Computed values

When a neutral missing Si atom (6-fold site) in Pt₂Si₃ (space group #194) (40-atom simulation cell) is calculated with GGA-PBE, the mean outward displacement of first-shell atoms from the defect site is 0.078 Å and the greatest distance moved by any host atom is 0.082 Å. When SnSi₂O₆ (space group #15) is calculated with HSE06@PBE, the calculated band-gap energy is 4.85 eV. We ran GGA-PBE on an As-for-S substitution in a sheet of SnS₂ (1 out of 24) (remark: doubtful) and found that its electron work function is 6.31 eV. When a sheet of ordered InTe₀.₅S₀.₅ is calculated with LDA (remark: doubtful), the IP is 6.06 eV. We ran MACE-MPA-0 (machine-learned potential) on Hf₄Sn₂SiGeO₁₆ (space group #115) and found that its volume is 12.5 A^3/atom. When a La₂Pd₂Cd(101) slab (space group #127) (t_film = 7.0 Å) is calculated with r2SCAN+rVV10, the near-Fermi-level density of states (DOS, window half-width ≈ 0.2 eV) is 0.842 states/eV per atom. We ran GGA-PBE on an Al-for-Si substitution (site 1 of 2) in MgSiO₃ (space group #44) (1 out of 6) and found that its lattice parameter along the a axis is 2.834 Å, its unit cell dimension b is 10.77 Å, its unit-cell edge length c is 5.893 Å, its average distance from the impurity site to the 6 nearest atoms is 1.895 Å and its per-atom volume change ΔV/V_0 is 1.759 %. We ran RPBE on a CsCdBr₃(101̄0) slab (space group #194) (t_film = 6.6 Å) and found that its EA is 2.34 eV. When the (001) surface of Li4NH (space group I41/a) (9.8 Å film) is calculated with PBE+D4, the IP is 2.36 eV. We ran LDA on a Cr-for-Co substitution in FeCoC₂O₆ (space group #148) (1 out of 4) and found that its ΔE_sub is -1.61 eV. When BaPbHf₂O₆ (space group #25) is calculated with GGA-PBE, the lattice parameter along the a axis is 4.197 Å, the unit cell dimension b is 8.384 Å and the unit-cell edge length c is 4.209 Å. When MgZnV₂F₁₀ (space group #5) is calculated with GGA-PBEsol, the volume is 12.4 A^3/atom.